Ca5Sn2P6 in Pbam, #55, temperature: 300 K; r2SCAN; lattice thermal conductivity κ_L of an individual 100 nm crystallite along the a axis 1.4 W m⁻¹ K⁻¹; κ_L along b in a single 100 nm grain 1.1 W m⁻¹ K⁻¹; lattice contribution to the thermal conductivity along c within one grain of size 100 nm 2.6 W m⁻¹ K⁻¹
Pd9Si2 in Pnma, #62, temperature: 300 K; r2SCAN (remark: metallic, and in good metals electrons carry most of the heat; the lattice part leaves out scattering by electrons, so may be too high); lattice thermal conductivity κ_L of an individual 100 nm crystallite along the a axis 1.4 W m⁻¹ K⁻¹; κ_L along b in a single 100 nm grain 1.3 W m⁻¹ K⁻¹; lattice contribution to the thermal conductivity along c within one grain of size 100 nm 1.1 W m⁻¹ K⁻¹
Sr3CaMnO6 in R-3c, #167, temperature: 300 K; r2SCAN+U; lattice thermal conductivity κ_L of an individual 100 nm crystallite along the a axis 3.8 W m⁻¹ K⁻¹; κ_L along b in a single 100 nm grain 3.8 W m⁻¹ K⁻¹; lattice contribution to the thermal conductivity along c within one grain of size 100 nm 6.4 W m⁻¹ K⁻¹
InTa7O19 in P-6c2, #188, temperature: 300 K; r2SCAN; lattice thermal conductivity κ_L of an individual 100 nm crystallite along the a axis 1.3 W m⁻¹ K⁻¹; κ_L along b in a single 100 nm grain 1.3 W m⁻¹ K⁻¹; lattice contribution to the thermal conductivity along c within one grain of size 100 nm 1.8 W m⁻¹ K⁻¹
Bi3(TeO6)(BO3) in P63, #173, temperature: 300 K; r2SCAN; lattice thermal conductivity κ_L of an individual 100 nm crystallite along the a axis 1.4 W m⁻¹ K⁻¹; κ_L along b in a single 100 nm grain 1.4 W m⁻¹ K⁻¹; lattice contribution to the thermal conductivity along c within one grain of size 100 nm 1.9 W m⁻¹ K⁻¹
Se2F in P1, at 300 K; r2SCAN+rVV10; lattice thermal conductivity κ_L of an individual 100 nm crystallite along the a axis 0.46 W m⁻¹ K⁻¹; κ_L along b in a single 100 nm grain 0.43 W m⁻¹ K⁻¹; lattice contribution to the thermal conductivity along c within one grain of size 100 nm 0.64 W m⁻¹ K⁻¹
BaCuTiS3 in Cmcm, #63, temperature: 300 K; r2SCAN; lattice thermal conductivity κ_L of an individual 100 nm crystallite along the a axis 3.0 W m⁻¹ K⁻¹; κ_L along b in a single 100 nm grain 1.8 W m⁻¹ K⁻¹; lattice contribution to the thermal conductivity along c within one grain of size 100 nm 2.4 W m⁻¹ K⁻¹
LiMnSb in P4/nmm, at 300 K; r2SCAN; lattice thermal conductivity κ_L of an individual 100 nm crystallite along the a axis 4.7 W m⁻¹ K⁻¹; κ_L along b in a single 100 nm grain 4.7 W m⁻¹ K⁻¹; lattice contribution to the thermal conductivity along c within one grain of size 100 nm 2.3 W m⁻¹ K⁻¹
CaCd2As2 in P-3m1, at 300 K; r2SCAN; lattice thermal conductivity κ_L of an individual 100 nm crystallite along the a axis 1.7 W m⁻¹ K⁻¹; κ_L along b in a single 100 nm grain 1.7 W m⁻¹ K⁻¹; lattice contribution to the thermal conductivity along c within one grain of size 100 nm 1.2 W m⁻¹ K⁻¹
Ba2FeS3 in Pnma, #62, temperature: 600 K; r2SCAN+rVV10; lattice thermal conductivity κ_L of an individual 100 nm crystallite along the a axis 0.99 W m⁻¹ K⁻¹; κ_L along b in a single 100 nm grain 1.3 W m⁻¹ K⁻¹; lattice contribution to the thermal conductivity along c within one grain of size 100 nm 0.87 W m⁻¹ K⁻¹
AgMnF6 in P-1, at 300 K; r2SCAN+U; lattice thermal conductivity κ_L of an individual 100 nm crystallite along the a axis 2.8 W m⁻¹ K⁻¹; κ_L along b in a single 100 nm grain 2.2 W m⁻¹ K⁻¹; lattice contribution to the thermal conductivity along c within one grain of size 100 nm 3.0 W m⁻¹ K⁻¹
CuAlSnS4 in Imma, #74, temperature: 600 K; r2SCAN; lattice thermal conductivity κ_L of an individual 100 nm crystallite along the a axis 2.1 W m⁻¹ K⁻¹; κ_L along b in a single 100 nm grain 2.0 W m⁻¹ K⁻¹; lattice contribution to the thermal conductivity along c within one grain of size 100 nm 1.8 W m⁻¹ K⁻¹
ZnSiP in C2/m, #12, temperature: 300 K; r2SCAN; lattice thermal conductivity κ_L of an individual 100 nm crystallite along the a axis 12 W m⁻¹ K⁻¹; κ_L along b in a single 100 nm grain 14 W m⁻¹ K⁻¹; lattice contribution to the thermal conductivity along c within one grain of size 100 nm 2.8 W m⁻¹ K⁻¹
CoMn2Ti2S8 in C2/m, #12, temperature: 600 K; r2SCAN (remark: metallic, and in good metals electrons carry most of the heat; the lattice part leaves out scattering by electrons, so may be too high); lattice thermal conductivity κ_L of an individual 100 nm crystallite along the a axis 0.87 W m⁻¹ K⁻¹; κ_L along b in a single 100 nm grain 1.9 W m⁻¹ K⁻¹; lattice contribution to the thermal conductivity along c within one grain of size 100 nm 1.1 W m⁻¹ K⁻¹
Sm3GaO6 in Cmc21, #36, temperature: 600 K; r2SCAN; lattice thermal conductivity κ_L of an individual 100 nm crystallite along the a axis 2.0 W m⁻¹ K⁻¹; κ_L along b in a single 100 nm grain 1.8 W m⁻¹ K⁻¹; lattice contribution to the thermal conductivity along c within one grain of size 100 nm 2.5 W m⁻¹ K⁻¹
La2Te4SeS in Amm2, at 300 K; r2SCAN+rVV10 (remark: metallic, and in good metals electrons carry most of the heat; the lattice part leaves out scattering by electrons, so may be too high); lattice thermal conductivity κ_L of an individual 100 nm crystallite along the a axis 4.2 W m⁻¹ K⁻¹; κ_L along b in a single 100 nm grain 3.8 W m⁻¹ K⁻¹; lattice contribution to the thermal conductivity along c within one grain of size 100 nm 0.35 W m⁻¹ K⁻¹